Calculated properties

Crystal; Space group; System; Method; E(+1/0) - E_VBM [eV]; E_CBM - E(+1/0) [eV]; E(0/-1) - E_VBM [eV]; E_CBM - E(0/-1) [eV]
monoclinic GaAlTe3; Cc; antisite Te on the Al sublattice; DFT-HSE06; 0.33; 1.07; 0.57; 0.83